According to HSEsol, Ru2CoNi2 (C2/m) (remark: doubtful: the cell isn't fully relaxed) has an electronic DOS in a window of about ±0.4 eV centered on the Fermi energy of 0.549 states/eV per atom, a spin polarisation in the vicinity of the Fermi level of -14.09 %, a max. atomic spin moment ms of 2.063 μB and an energy relative to the composition-weighted average of Ru2Co3 and Ru2Ni3 in their R-3m forms of 22.07 meV atom⁻¹.
According to optB88-vdW, Ta2V3Al (R-3m) has an electronic DOS in a window of about ±0.4 eV centered on the Fermi energy of 1.073 states/eV per atom.
According to rMS-RPBEl, Y2MnRe3Al4C2 (Fmmm) (using the Y2MnFe3Al4C2 cell parameters) has an electronic DOS in a window of about ±0.4 eV centered on the Fermi energy of 0.449 states/eV per atom, a spin polarisation in the vicinity of the Fermi level of 0.90 % and a max. atomic spin moment ms of 1.408 μB.
At the HISS+SOC level, Mo3SnS7Te (P3m1) (+0.5% uniaxial strain along [1-100]) shows an electronic DOS in a window of about ±0.4 eV centered on the Fermi energy of 0.055 states/eV per atom.
At the DFT (PBEsol) level, ZrWSn2S8 (C2/m) shows an electronic DOS in a window of about ±0.4 eV centered on the Fermi energy of 0.381 states/eV per atom, an isotropic shear modulus μ (Hill approximation) of 22.45 GPa, a VRH-averaged elastic modulus E of 55.03 GPa, a Poisson's ratio νH in the Hill approximation of 0.226, a vL (polycrystal) of 3.681 km s⁻¹ and a polycrystalline transverse sound velocity of 2.192 km s⁻¹.
According to hybrid DFT (HSE06), Pd9InSb2 (P-3m1) has an electronic DOS in a window of about ±0.4 eV centered on the Fermi energy of 0.270 states/eV per atom.
According to DFT (r2SCAN), Ta2Nb4Mo3W3 (I4/mmm) has an electronic DOS in a window of about ±0.4 eV centered on the Fermi energy of 0.729 states/eV per atom, a highest Γ-point phonon frequency of the simulation cell of 249.0 cm-1 and an energy relative to the composition-weighted average of TaNb2Mo3 and TaNb2W3 in their P4/mmm forms of 0.702 meV atom⁻¹.
According to TM, La2Zn2GeSn (Amm2) has an electronic DOS in a window of about ±0.4 eV centered on the Fermi energy of 0.619 states/eV per atom.
According to DFT (r2SCAN), Nb3Ge2Sn (P3m1) has an electronic DOS in a window of about ±0.4 eV centered on the Fermi energy of 0.809 states/eV per atom.
According to DFT (r2SCAN), Ca2Os2Ge2C (C2/m) has an electronic DOS in a window of about ±0.4 eV centered on the Fermi energy of 0.332 states/eV per atom.
At the vdW-DF3-opt2 level, Hf4Ta4Se3S (I4mm) shows an electronic DOS in a window of about ±0.4 eV centered on the Fermi energy of 0.535 states/eV per atom.
According to DFT (PBEsol), Ta2Al5Co (Cmmm) (remark: not the ground state) has an electronic DOS in a window of about ±0.4 eV centered on the Fermi energy of 0.691 states/eV per atom, a spin polarisation in the vicinity of the Fermi level of -12.70 %, an isotropic shear modulus μ (Hill approximation) of 79.12 GPa, a VRH-averaged elastic modulus E of 200.5 GPa, a highest Γ-point phonon frequency of the simulation cell of 380.1 cm-1 and a max. atomic spin moment ms of 1.630 μB.
According to rVV10, 4Hb-tantalum(IV) sulfide (biaxially strained by -1.5% in the (11-20) plane) has an electronic DOS in a window of about ±0.4 eV centered on the Fermi energy of 0.538 states/eV per atom, a strain energy per atom of 3.424 meV atom⁻¹ and an average in-plane stress (tensile positive) of -1.906 GPa.
At the rev-vdW-DF2 level, PtSSe (P3m1) (at p = 4 GPa) shows an electronic DOS in a window of about ±0.4 eV centered on the Fermi energy of 0.250 states/eV per atom.
At the LAK level, Ta5NbN6 (Imm2) shows an electronic DOS in a window of about ±0.4 eV centered on the Fermi energy of 0.103 states/eV per atom.
At the DFT (r2SCAN) level, La8AgAuAl2 (I4/mmm) (+4.5% shear strain between [100] and [001]) shows an electronic DOS in a window of about ±0.4 eV centered on the Fermi energy of 0.966 states/eV per atom, a strain energy per atom of 5.055 meV atom⁻¹ and a σ_shear of 1.179 GPa.
According to DFT (PBEsol), HfZr2Zn3Al6 (C2/m) has an electronic DOS in a window of about ±0.4 eV centered on the Fermi energy of 0.269 states/eV per atom, an isotropic shear modulus μ (Hill approximation) of 83.95 GPa, a VRH-averaged elastic modulus E of 201.9 GPa, a highest Γ-point phonon frequency of the simulation cell of 353.0 cm-1, an energy relative to the composition-weighted average of HfZnAl2 and ZrZnAl2 in their P4/mmm forms of 0.054 meV atom⁻¹ and a Poisson's ratio νH in the Hill approximation of 0.203.
According to WC, AlB2-type hafnium diboride (P6/mmm) has an electronic DOS in a window of about ±0.4 eV centered on the Fermi energy of 0.101 states/eV per atom.
According to DFT (PBEsol), Ru3Ti2Al (P-3m1) has an electronic DOS in a window of about ±0.4 eV centered on the Fermi energy of 0.524 states/eV per atom, an isotropic shear modulus μ (Hill approximation) of 110.2 GPa, a VRH-averaged elastic modulus E of 285.4 GPa, a highest Γ-point phonon frequency of the simulation cell of 352.6 cm-1, an energy relative to the composition-weighted average of RuAl and RuTi in their Pm-3m forms of -56.35 meV atom⁻¹ and a Poisson's ratio νH in the Hill approximation of 0.295.
At the r2SCAN+D3(BJ) level, SbN2Se2 (C2/m) shows an electronic DOS in a window of about ±0.4 eV centered on the Fermi energy of 0.316 states/eV per atom.
According to HISS, HfMoGe (Pnma) (+4.5% biaxial strain in the (100) plane, other dimensions held) has an electronic DOS in a window of about ±0.4 eV centered on the Fermi energy of 0.301 states/eV per atom, a strain energy per atom of 85.13 meV atom⁻¹ and an average in-plane stress (tensile positive) of 16.21 GPa.
According to DFT (r2SCAN), GePb2 (P3m1) has an electronic DOS in a window of about ±0.4 eV centered on the Fermi energy of 0.262 states/eV per atom.
At the LAK level, ordered W2Al0.5Ga0.5 (Cmmm) (remark: doubtful: the average over energy may be far from the value at the Fermi level itself, and can even change the other way) shows an electronic DOS in a window of about ±0.4 eV centered on the Fermi energy of 0.590 states/eV per atom.
According to DFT (LDA), Pt4Pd6LiNi (I4/mmm) has an electronic DOS in a window of about ±0.4 eV centered on the Fermi energy of 1.460 states/eV per atom, a spin polarisation in the vicinity of the Fermi level of -9.25 % and a max. atomic spin moment ms of 0.644 μB.